{"compound": "the reaction Ru(C2H5)Cp(CO)2* → RuCp(CO)2* + C2H5* on Ru(0001) precovered with 7.5 NH per nm²", "system": "1.59 nm² cell", "method": "optB88-vdW//rev-vdW-DF2", "remark": "the same calculation in rev-vdW-DF2 missed its lab check on clean surfaces' barriers", "activation barrier from the adsorbed reactant [eV]": 0.94, "energy of the transition state relative to the gas-phase reactant [eV]": -0.81, "energy of the transition state less that on the clean surface, both relative to the gas [eV]": 1.35}
{"compound": "elementary step SiH₃* + * → SiH₂* + H* on NiSi₂(111) with Si termination", "method": "RPBE//rev-vdW-DF2", "activation barrier from the adsorbed reactant [eV]": 0.83}